Computed values

| compound | space group | case | functional | remark | result |
|---|---|---|---|---|---|
| Ca₁₀FSi₆ | I4̄2m, no. 121 | (112)-oriented surface, top layer 2 Ca, then Si and, on the other side, top layer Ca, then Ca₂F, Ca and 2 Ca | DFT (r2SCAN) | - | average surface energy of the two slab faces 0.85 J/m2; mean surface stress (fxx + fyy)/2 (tension positive) 0.8 N/m |
| AlO₄Ta | C2/m, no. 12 | Ta self-interstitial | hybrid DFT (HSE06) | - | (4+/5+) defect level above the top of the valence band 2.30 eV; (4+/5+) defect level below the bottom of the conduction band 3.44 eV; (3+/4+) defect level above the top of the valence band 2.93 eV; (3+/4+) defect level below the bottom of the conduction band 2.82 eV; (2+/3+) defect level above the top of the valence band 3.83 eV; (2+/3+) defect level below the bottom of the conduction band 1.91 eV |
| B₄Fe₃O₁₂Sm | R32, no. 155 | (011̄2)-oriented surface, top layer half a plane of O, then FeB, half a plane of O and O, from the bulk band edges | hybrid DFT (HSE06) | 4f levels left out | electron affinity 3.81 eV |
| BaGa₂Se₄ | Cccm, no. 66 | Ba vacancy | r2SCAN+rVV10 with HSE06 band edges | further charges may be stable | E_ZPL (electron capture, initial charge -1) 1.92 eV; lattice relaxation energy for electron capture by the -1 charge state 0.33 eV; mean phonon energy ħω for electron capture at q = -1 22 meV; lower bound on the HR factor for electron capture at charge -1 14.7; classical energy barrier to non-radiative electron capture by the defect in charge state -1 1.95 eV; luminescence peak if a centre of charge -1 captures an electron radiatively 1.59 eV |
| AlN | - | pair made of an Al vacancy and C on the N site | hybrid DFT (HSE06) | C_N–v_Al(-4) may not be converged; C_N–v_Al can rearrange into a lower defect; v_Al can rearrange into a lower defect | binding energy for C_N′ + V_Al′′′ -> (C_N–V_Al)′′′′ (energy cost of separating the pair) -1.99 eV |
| bixbyite In₂O₃ | Ia3̄, no. 206 | pair made of an In vacancy and Ga on the In site | hybrid DFT (HSE06) | - | metastable (2−/−) defect level above the top of the valence band 2.47 eV; metastable (2−/−) defect level below the bottom of the conduction band 0.13 eV; metastable (3−/2−) defect level above the top of the valence band 1.98 eV; metastable (3−/2−) defect level below the bottom of the conduction band 0.62 eV |
| Ge₃NiY | Cmmm, no. 65 | neutral Ge vacancy, Wyckoff 4j, x = 0, y = 0.06, z = 0.5, germanium-rich growth | DFT (r2SCAN) | ends as Ni on Ge's site beside a vacancy of Ni | formation energy without structural relaxation 2.34 eV; ΔM_tot 0.0 μB |
| D03 TaW₃ | - | (111)-oriented surface, top layer half a plane of Ta, then W | DFT (r2SCAN) | - | γ_surf 3.84 J/m2 |
| delafossite AgScO2 | R-3m | interstitial Ag | r2SCAN with HSE06 band edges | - | unpaired electron count at charge +1 0.00; unpaired electron count at charge 0 1; unpaired electron count at charge -1 0.00 |
| As₄Cu₂Mg₂Sr₃ | P3̄m1, no. 164 | Li on the Mg site, at the defect's most favorable μ limit | r2SCAN with HSE06 band edges | - | defect formation energy of the 0 charge state for EF at the valence band edge -0.07 eV; defect formation energy of the -1 charge state for EF at the valence band edge -0.06 eV |
| monoclinic HfO2 | P21/c | Sc on Hf's site next to Sn on Hf's site | DFT (r2SCAN) | - | binding energy for Sc_Hf′ + Sn_Hf× -> (Sc_Hf–Sn_Hf)′ (energy cost of separating the pair) 0.02 eV; binding energy for Sc_Hf′ + Sn_Hf′′ -> (Sc_Hf–Sn_Hf)′′′ (energy cost of separating the pair) -0.26 eV |
| corundum-type Mg₄Nb₂O₉ | - | O vacancy, 6f site at (0.29, 0, 0.25), at the chemical potential limit giving the lowest defect formation energy | r2SCAN with HSE06 band edges | further charges may be stable | defect formation energy of the +2 charge state for EF at the valence band edge -4.77 eV; defect formation energy of the +1 charge state for EF at the valence band edge -1.64 eV; defect formation energy of the 0 charge state for EF at the valence band edge 1.99 eV |
| Ga₂GeO₅ | Cmcm, no. 63 | Ge vacancy, at the defect's most favorable μ limit | r2SCAN with HSE06 band edges | - | defect formation energy of the +1 charge state for EF at the valence band edge 4.26 eV; defect formation energy of the -1 charge state for EF at the valence band edge 7.15 eV; defect formation energy of the -2 charge state for EF at the valence band edge 9.93 eV; defect formation energy of the -3 charge state for EF at the valence band edge 13.17 eV; defect formation energy of the -4 charge state for EF at the valence band edge 16.77 eV |
| C₂CoLu | Amm2, no. 38 | (011)-oriented surface, top layer half a plane of Lu, then C | DFT (r2SCAN) | - | vacuum work function 2.73 eV |
| ordered BaHf₀.₅Ti₀.₅O₃ | P4mm, no. 99 | O vacancy, site 1b, x/a = 0.5, y/b = 0.5, z/c = 0.96 | r2SCAN with HSE06 band edges | further charges may be stable | unpaired electron count at charge +2 0.00; unpaired electron count at charge +1 1 |
| CaCu₂O₄ | I4₁/a, no. 88 | Ca self-interstitial | hybrid DFT (HSE06) | further charges may be stable | (+/2+) defect level above the top of the valence band 0.99 eV; (+/2+) defect level below the bottom of the conduction band 1.28 eV; (0/+) defect level above the top of the valence band 1.37 eV; (0/+) defect level below the bottom of the conduction band 0.90 eV |